First-principles data

We ran RPBE on Cs6TeSF2 (Fm-3m) (remark: doubtful: the cell and its end members may not have kept one structure) and found that its E_mix (ref. Cs3TeF and Cs3SF, both Pm-3m) is 6.286 meV per atom.